Simulation summary

According to RPBE, the (101) surface of PrPd2Al [Pnma] (remark: on (101), S next to Pr, H to Pd) has a RPBE activation energy for H₂S* dissociation of 0.05 eV and a H₂S dissociation TS energy (RPBE) of -0.373 eV.